AgRuScY(110) surface [P4mm], 9.3 Å film / HSE06 hybrid DFT / calculated band gap 0.00 eV
AlLuSi [Cmcm], neutral missing Al atom (V<sub>Al</sub>), 36-atom cell, from the pure elements / r2SCAN+SOC (remark: doubtful: it includes the strain energy of another functional's geometry) / formation energy 1.69 eV